Calculated properties

crystal  space group  case  theory  remark  result
gallium arsenide (GaAs)  -  N-Ga pair (N_As–Ga_As), charge +1, spin 1/2, about C1 symmetry, nucleus: As with 4 Ga at 2.45 to 2.47 Å, 3.83 Å from the atom with the most spin  HSE06  -  quadrupole coupling eQVzz/h of ⁷⁵As 33.9 MHz; field-gradient asymmetry η 0.35; net spin on the atom (in its Voronoi cell) 0.045 electrons; net s spin on the atom (in its PAW sphere) 0.002 electrons; net p spin on the atom (in its PAW sphere) 0.024 electrons; net d spin on the atom (in its PAW sphere) 0.001 electrons
bixbyite In2O3  Ia-3  Hf on In's site next to a vacancy of O, on the In site with 6 O neighbours at a mean 2.19 Å, net spin 1 μB at charge +2 and 0 μB at charge +1  HSE06  the pair isn't bound at some charges; from an extrapolated curve; such values missed their lab check  relaxation energy (charge +1, from the geometry of charge +2) 0.57 eV; Huang Rhys factor (charge +1, from the geometry of charge +2) 25
beta-gallium oxide  -  C-C pair (C_O–C_O), charge +1, spin 1/2, on the O site with 3 Ga at a mean 1.91 Å and the O site with 3 Ga at a mean 1.91 Å, about Ci symmetry, nucleus: Ga with 3 O at 1.81 to 1.87 Å and 1 C at 1.97 Å, 1.97 Å from the atom with the most spin, mean of 2 alike  r²SCAN on HSE06 geometries  the isotropic part lacks core polarization; in a test radical the isotropic part was over 25% off the all-electron value  isotropic ⁶⁹Ga hyperfine coupling a 706 MHz; axial ⁶⁹Ga hyperfine coupling b (A∥ = a + 2b) 35.3 MHz
amorphous gallium-zinc oxide (2:1 Ga:Zn)  -  O atom (bonded to 1 Ga and 2 Zn at 1.81 to 2.02 Å), melt-quench model no. 4, without defects  r2SCAN  such values missed their lab check; a learned potential made the glass  quadrupole coupling C_Q of ¹⁷O 5.28 MHz; field-gradient asymmetry η 0.38
amorphous indium-zinc oxide (5:1 In:Zn)  -  Zn atom (bonded to 4 O at 1.93 to 1.99 Å), melt-quench model no. 3, without defects  HSE06 on r²SCAN geometries  such values missed their lab check; a learned potential made the glass  quadrupole coupling C_Q of ⁶⁷Zn 19.2 MHz
amorphous gallium-zinc oxide (1:2 Ga:Zn)  -  Zn atom (bonded to 4 O at 1.89 to 2.02 Å) (the higher in coupling of 2 such), melt-quench model no. 7, without defects  HSE06 on r²SCAN geometries  such values missed their lab check; a learned potential made the glass  quadrupole coupling C_Q of ⁶⁷Zn 26.7 MHz
Al(acac)(CH3) adsorbed on Al/Cu-terminated η2-CuAl(001) (axes b < c < a)  -  acac: acetylacetonate  rev-vdW-DF2  -  shortest bond from adsorbate Al to surface Cu 2.40 Å; shortest bond from adsorbate Al to surface Al 2.86 Å; shortest bond from adsorbate O to surface Al 1.88 Å; shortest bond from adsorbate C to surface Al 2.11 Å; Al-C bond length within the adsorbate 1.96 Å; longest C-C bond length within the adsorbate 1.52 Å
gas-phase dissociative ionization e⁻ + MgCp(SMe) → Mg(SMe) + Cp⁺ + 2 e⁻  -  -  CCSD(T)//ωB97X-D3(BJ)  not checked against measurements  thermochemical threshold energy at 0 K 12.05 eV
reaction Co(tmeda)Cl2* → Co(CH3N(CH2)CH2CH2N(CH3)CH3)Cl2* + H* on Si-terminated CoSi2(111) precovered with 5.4 CH3 per nm²  -  1.49 nm² cell, tmeda: tetramethylethylenediamine  harmonic transition-state theory on RPBE//rev-vdW-DF2  the surface itself rearranges; any barrier to entering the layer is left out; may be too fast, as any rise to the separated fragments isn't counted  log10 of the reaction probability per collision from the gas (300 °C, if the layer doesn't block it) -20.6
amorphous gallium-zinc oxide (5:1 Ga:Zn)  -  hydroxyl's O at an O vacancy holding two H (charge +2)  r2SCAN  such values missed their lab check; a learned potential made the glass  size of the quadrupole coupling C_Q of ¹⁷O (mean over 8 sites) 6.20 MHz; size of the quadrupole coupling C_Q of ¹⁷O (lowest of 8 sites) 3.37 MHz; size of the quadrupole coupling C_Q of ¹⁷O (highest of 8 sites) 8.14 MHz; scatter (1σ) of the size of the quadrupole coupling C_Q of ¹⁷O (over 8 sites) 1.42 MHz
non-crystalline InGaZnO4  -  Ga atom (with a share of the trapped electrons; neighbours O at 1.83, 1.86 and 1.87 Å; nearest metal In at 2.75 Å; 1.43 Å from the defect) at an O vacancy with one H 4.0 Å away (charge -1; as H on metal; the missing O was bonded to 1 In, 1 Ga and 1 Zn; the metals nearest to the vacant site are Ga at 1.4 Å, In at 1.7 Å, Zn at 2.2 Å, Zn at 3.3 Å and In at 3.5 Å)  LAK on r²SCAN geometries  such values missed their lab check; a learned potential made the glass; metals trap two of the electrons, and in HSE06 such forms are almost never as stable as charge +1  quadrupole coupling C_Q of ⁷¹Ga -11.0 MHz; field-gradient asymmetry η 0.22
an N dangling bond (backed by three Ga) with S in place of the N near the interface of Si3N4 on the polar faces of GaN  -  1.0 Å into the GaN from interface 2, the N face, (000-1), of GaN against Si3N4  TASK  one site in one model; a metastable level in HSE06; the carrier is trapped on other atoms nearby; the same calculation in HSE06 missed its lab check  transition level above valence band of GaN (+1/0) 0.38 eV